compound	symmetry	system	functional	remark	result
the reaction Rh(hfac)(CO)2* → Rh(hfac)(CO)* + CO* on Rh(111) precovered with 11.4 Al per nm²	-	1.57 nm² cell, hfac: hexafluoroacetylacetonate	optB88-vdW//rev-vdW-DF2	the same calculation in rev-vdW-DF2 missed its lab check on clean surfaces' barriers; the layer has a lower arrangement that the search missed; the surface itself rearranges; the search may have missed a lower arrangement of the layer; it binds differently on the clean surface	transition-state energy relative to that on the clean surface, both referenced to the gas phase -1.98 eV
reaction Ru(PhEt)(chd)* → Ru(cyclo[CH2CHCHCHCHCH])(PhEt)* + H* on Ru(10-15) precovered with 1.2 PhEt per nm²	-	1.69 nm² cell, PhEt: ethylbenzene, chd: 1,3-cyclohexadiene	RPBE//rev-vdW-DF2	an adsorbate's ring lies on the surface, and has nearly left its metal	activation barrier relative to the adsorbed reactant 0.61 eV
H-terminated Ge(111) (one H per surface Ge atom)	-	etch step (*Ge)GeF3 + HF(g) → *GeH + GeF4(g) (HF breaking the last Ge-Ge back bond), in-plane cell area of 1.25 nm²	HSE06-D3(BJ)//r2SCAN+rVV10 with a ωB97M-V cluster correction	not checked against measurements	adsorption energy E$_{ads}$ before reaction (negative = exothermic) -0.32 eV; reaction energy from separated reactants to separated products 0.56 eV; ΔE$_{rxn}$ from isolated reactants to adsorbed products (before desorption) 0.41 eV; desorption energy E$_{des}$ of the volatile product 0.16 eV
hydroxylated bixbyite Y$_2$O$_3$(111) surface with 3.1 bridging OH/nm²	-	band of the bend of OH bonded to three Y (the higher in wavenumber of 2 such; one mode per cell) at the reacting site before the step O-H* + SiMe3(NMe2) → O-SiMe3* + HNMe2, simulation cell of 1.9 nm²	DFT-PBEsol	such values missed their lab check in r2SCAN+rVV10	harmonic vibrational frequency 581 cm^-1
polar orthorhombic HfO$_2$ whose cation sites are 12.5% Y and 6.25% Ti, with 3.12% of the O sites vacant to compensate	-	zero stress, single Hf$_{26}$Y$_4$Ti$_2$O$_{62}$ SQS, homogeneous polarization switching via Pbcm, O ions crossing the cation planes	HSE06 on r2SCAN+rVV10 geometries	not checked against measurements; the polar phase is strongly distorted	barrier height for polarization switching 166.4 meV per formula unit
reaction Si2H6* → 2 SiH3* on Ru/Si-terminated CsCl-type RuSi(110) precovered with 14.4 Si per nm²	-	A = 0.97 nm²	r2SCAN+rVV10//rev-vdW-DF2	the same calculation in rev-vdW-DF2 missed its lab check on clean surfaces' barriers; the surface itself rearranges	activation barrier relative to the adsorbed reactant 1.22 eV; transition-state energy relative to the separately adsorbed products 1.79 eV; transition-state level on the energy profile, with the gas-phase reactant as zero 0.87 eV
B-niobium pentoxide	#15	Cr atom occupying a Nb lattice site	DD-RSH-CAM	a further charge may be stable; this method missed its lab check	lowest stable charge state -2 e
wurtzite gallium nitride	-	complex of a F atom occupying a N lattice site and an As atom occupying a N lattice site, μ$_{tot}$(q = +2) = 0 μB, μ$_{tot}$(q = +1) = 1 μB, q = +2 in a metastable atomic configuration	HISS	one charge is never the lowest (negative U); such values missed their lab check	E(q = +2, R$_{eq}$ of q = +1) − E(q = +2, R$_{eq}$ of q = +2) 1.56 eV
m-Hf$_{0.5}$Zr$_{0.5}$O$_2$ (space group P21/c) with substitutional Sc at 3.12% of cation sites and F at 1.56% of anion sites	-	relaxed lattice parameters and positions (zero stress), one Zr$_{16}$Hf$_{15}$ScO$_{63}$F SQS, no configurational averaging	r2SCAN+rVV10	-	cell angle beta 99.2 degrees; volume per cation site 34.66 Å³
gas-phase oxidative addition Ir(acac)(cod) + CH4 → IrH(acac)(CH3)(cod)	-	acac: acetylacetonate, cod: 1,5-cyclooctadiene	PW6B95-D3(BJ)//ωB97X-D3(BJ)	the same calculation in ωB97M-V missed its lab check on activation energies	enthalpic barrier at 298 K from infinitely separated reactants along the singlet reaction path 140.6 kJ/mol
α-cristobalite SiO2(101) with 4.9 single silanols per nm²	-	reaction O-Zr(NEtMe)3* + O3 → O-Zr(NEtMe)2(NMeCHMe-OOOH)* (oxidant's insertion; following O-H* + Zr(NEtMe)4 → O-Zr(NEtMe)3* + HNEtMe; the grafted Zr is bonded to one O and one OH of the surface), 1.63 nm² cell	transition-state theory on HSE06-D3(BJ)//r2SCAN+rVV10	not checked against measurements; a higher saddle may lie on the way; a spin crossing wasn't calculated; an electron probably moves on adsorption; its electronic state is in doubt; one determinant describes ozone poorly; the surface has already gained unpaired spins	log₁₀ of the first-order rate constant for reaction from the adsorbed state, in s⁻¹, at 100 °C 8.4; log₁₀ of the first-order rate constant for reaction from the adsorbed state, in s⁻¹, at 200 °C 9.4; log₁₀ of the first-order rate constant for reaction from the adsorbed state, in s⁻¹, at 300 °C 10.0; log₁₀ of the first-order rate constant for reaction from the adsorbed state, in s⁻¹, at 400 °C 10.5
reaction AlH$_3$(N(CH$_3$)$_3$)* → AlH$_3$* + N(CH$_3$)$_3$* on Mo(110) precovered with 10.7 O per nm²	-	A = 1.12 nm²	harmonic transition-state theory on RPBE//rev-vdW-DF2	the layer has a lower arrangement that the search missed; the layer rearranges into a higher form than its reference, and a lower one may exist; only an estimate, as no saddle converged; may be too fast, as any rise to the separated fragments isn't counted; further bonds break past the saddle	log10 of the reactive uptake coefficient at 300 °C, excluding site blocking by the layer 0.0
cleavage of the Si-C bond in Si(OH)$_3$-CH$_2$F by aqueous HF, a cluster model for as-deposited and plasma-treated low-k dielectrics	-	3 extra explicit H2O, [etchant] = 1 M, associative pathway	PBE0-D3(BJ)/SMD//B3LYP-D4	this method missed its lab check	overall free-energy barrier ΔG‡ (25 °C, largest climb from the reactants or any earlier minimum) 148.0 kJ/mol; log10 of the reaction rate per bond in 1/s from the Eyring equation at 25 °C with 1 M etchant -13.1
surface reaction BOC(CH$_3$)(CHC(CH$_3$)(O))(ads) → acac(ads) + B(ads) on Pt(111)	-	acac: acetylacetonate	optB88-vdW//rev-vdW-DF2	the same calculation in rev-vdW-DF2 missed its lab check	activation barrier relative to the adsorbed reactant 1.65 eV
aqueous conversion of [Y(C6H5O2)(H2O)6]²⁺ (dodecahedral, singlet, ligand bound by 1 phenolic O and 1 phenolic OH, protonated at coordinated phenolic O) to [Y(C6H5O2)(H2O)5]²⁺ (capped trigonal prismatic, singlet, ligand bound by 1 phenolic O and 1 phenolic OH, protonated at coordinated phenolic O)	-	balanced by liquid water; ligand, in any protonation state: catecholate	PBE0-D3(BJ)/SMD//B3LYP-D4 with no outer waters	not checked against measurements	standard Gibbs free energy change at 25 °C 1.4 kJ/mol
Se vacancy with added 2 F near the interface of amorphous Al2O3 on monolayer WSe2	-	within 1L WSe$_2$, 1.6 Å away from interface no. 1	TASK	one site in one model; one charge is only metastable; the passivant doesn't stay bonded at the defect; the same calculation in HSE06 missed its lab check	thermodynamic charge transition level ε(-2/-3) relative to the valence band maximum of monolayer WSe$_2$ 1.51 eV
amorphous GeO$_2$ with one added Ru atom	-	charge state +2, E$_F$ at midgap, averaged over the lowest-energy site of each cell	r2SCAN+rVV10 on r2SCAN geometries	not checked against measurements; a learned potential made the glass	heat of solution relative to bulk Ru 2.55 eV; solution energy (atomic Ru reference) -4.12 eV
a-In–Ga–Zn–O with cation ratio In:Ga:Zn = 5:1:6	-	O atom (bonded to 1 Ga and 3 Zn at 1.86 to 2.11 Å), quenched, defect-free, sample ID 7	HSE06 on r2SCAN geometries	such values missed their lab check; a learned potential made the glass	C_Q(¹⁷O) -2.63 MHz
an extra Rh atom in amorphous LaAlO3	-	charge 0, mean over cells	DD-PBE0 on r2SCAN geometries	not checked against measurements; a learned potential made the glass	migration barrier over 10 Å from the lowest-energy site 1.73 eV
W	Pm-3n	Si migration by the interstitial mechanism	DFT (r2SCAN)	not checked against measurements; activation energies built on it missed their lab check	migration energy for three-dimensional diffusion 0.21 eV
clean monoclinic HfO$_2$(001)	-	ordered monolayer of the carboxylic acid C12H22O2 (R-COOH → RCOO* + H*, R = undec-10-enyl, H* on a surface anion)	optB88-vdW on rev-vdW-DF2 geometries	not checked against measurements; the surface may rebuild to a lower form; a small difference, which magnifies errors; at one density or more, includes a rearrangement of the surface	differential reaction energy per molecule from 2.53 to 3.79 molecules/nm² (negative = favorable) -3.5 eV
a-In–Ga–Zn–O with cation ratio In:Ga:Zn = 3:1:1	-	O atom (neighbours Ga at 1.84 Å (which has 4 O), Zn at 2.04 Å (5 O), Zn at 2.17 Å (4 O), In at 2.22 Å (4 O); 2.71 Å from the defect) at an O vacancy (charge 0; the missing O was bonded to 2 In and 2 Zn; nearest metals In at 1.6 Å, In at 1.8 Å, Zn at 2.3 Å, Zn at 2.5 Å and Zn at 3.2 Å), 1 eV broadening, energies calibrated against the measured ZnO peak	LAK with a full core hole on r2SCAN geometries	not checked against measurements; a learned potential made the glass; includes a lasting rearrangement of the glass	X-ray absorption cross-section σ at O K-edge peak 1 of 3 0.96 Mb; peak absorption cross section at the oxygen K edge (2nd peak out of 3) 0.74 Mb; σ$_{peak}$ (O K-edge XAS, peak 3 of 3) 0.57 Mb
rutile tin dioxide	-	complex of a N atom occupying an O lattice site and a N atom occupying an O lattice site, charge +2, spin 1, about C1 symmetry, nucleus: Sn with 4 O at 1.94 to 2.08 Å and 2 N at 2.12 to 2.41 Å, 2.12 Å from the atom with the most spin	r2SCAN on HSE06 geometries	the isotropic part lacks core polarization	a$_{iso}$(¹¹⁹Sn) -166 MHz; axial component b of the tin-119 hyperfine tensor (A∥ = A$_{iso}$ + 2b) -24.2 MHz
single Sn atom adsorbed on Si(111) with a monolayer of F (one atop each top-layer Si atom)	-	-	r2SCAN+rVV10	this method missed its lab check on barriers; the search for paths was incomplete; a lower site may have been missed; the adatom is metastable, as it's lower once it enters or rearranges the surface; it may sink or react before it hops; a saddle lies slightly off the traced path; an idealized termination	hopping barrier along the easiest diffusion direction 0.192 eV